Simulation summary

V_S–NH complex near the a-Al₂O₃/monolayer MoS₂ interface, 1.5 Å into the monolayer MoS2 from interface 1 / HSE06+D3(BJ) (remark: one site in one model; the passivant doesn't stay bonded at the defect; this method missed its lab check) / trap level E_t(+2/+1) measured from E_V of the MoS₂ monolayer: 0.16 eV / trap level E_t(+2/0) measured from E_V of the MoS₂ monolayer: 0.19 eV / trap level E_t(+1/0) measured from E_V of the MoS₂ monolayer: 0.22 eV
interstitial Si near the interface of SiO2 on Si(001) (model 3), 4.2 Å into the amorphous SiO2 from interface 1, bonded to 4 O at charge +2, bonded to 3 O + 1 Si at charge 0, Fermi level at the VBM of Si, against Si / DFT-HSE06 (remark: one site in one model; the defect moves or rebonds away from this site; not checked against measurements) / formation energy of the defect with charge q = +2: 3.82 eV / formation energy of the defect with charge q = +1: 3.09 eV / formation energy of the defect with charge q = 0: 3.18 eV
baddeleyite-type hafnium oxide, Mn replacing Hf (Mn(Hf)), charge -2, 5 unpaired electrons, no free-carrier scattering, 1e20 defects/cm³, averaged over directions / PBEsol (partly with r2SCAN force constants) + T-matrix and Boltzmann transport (remark: the same calculation in r2SCAN missed its lab check on dopants that give free carriers; the defect's scattering is probably a little low; leaves out scattering by the defect's spin or reorientation; the host's anharmonic force constants fit less well than usual) / lattice thermal conductivity κ_L at 300 K for a boundary mean free path of 20 nm: 4.82 W/(m·K) / lattice thermal conductivity κ_L at 300 K for a boundary mean free path of 100 nm: 7.29 W/(m·K) / lattice thermal conductivity κ_L at 300 K for a boundary mean free path of 1000 nm: 10.0 W/(m·K)
α-gallium nitride, Si replacing Ga adjacent to Fe replacing Ga (Si(Ga)–Fe(Ga)), charge +1, spin 5/2, about C1 symmetry, nucleus: Ga with 4 N at 1.93 to 2.01 Å, 3.15 Å from the atom with the most spin / DFT-HSE06 (remark: the isotropic part lacks core polarization) / smallest-magnitude principal value of the ⁶⁹Ga hyperfine tensor: 5.82 MHz / ⁶⁹Ga principal hyperfine coupling constant (second largest in magnitude): 6.64 MHz / ⁶⁹Ga principal hyperfine coupling constant (largest in magnitude): 9.18 MHz
Sb-substituted Si₃Ge (P-4m2, 1.04% of Si atoms replaced, dopant density 3.8×10²⁰ cm⁻³), ordered alloy, periodic array of neutral dopants, site beside 2 Si and 2 Ge, at the undoped r2SCAN lattice, site symmetry mm2, no spin-orbit coupling / TASK on r2SCAN geometries (remark: not checked against measurements) / calculated forbidden energy gap of the dopant-free host: 0.757 eV
ligand stripping of Mo(N(CH₃)₂)2* to the mono-ligated Mo(N(CH₃)₂)* with N(CH₃)₂* left adsorbed on Si-terminated Mo₅Si₃(110) / r2SCAN+rVV10//rev-vdW-DF2 (remark: the same calculation in rev-vdW-DF2 missed its lab check) / energy barrier for the surface reaction from the adsorbed initial state: 0.55 eV
iridium oxide (P4₂/mnm), vacancy-mediated Na diffusion, on Ir's site, paired with a vacancy of Ir / PBEsol on r2SCAN geometries (remark: not checked against measurements; a structure wasn't relaxed in its final electronic state) / solute–vacancy binding enthalpy at 0 K (positive when the pair is bound): 0.04 eV
vapor-phase conversion of InCl₃ and GeH₄ into InHCl₂ and GeH₃Cl by exchange of ligands / transition-state theory with Eckart tunneling on PBE0-D3(BJ)//ωB97X-D3(BJ) (remark: not checked against measurements) / log10 of the bimolecular rate constant in cm³/(molecule·s) at 100 °C (high-pressure limit): -23.5 / log10 of the bimolecular rate constant in cm³/(molecule·s) at 200 °C (high-pressure limit): -21.2 / log10 of the bimolecular rate constant in cm³/(molecule·s) at 300 °C (high-pressure limit): -19.7 / log10 of the bimolecular rate constant in cm³/(molecule·s) at 400 °C (high-pressure limit): -18.6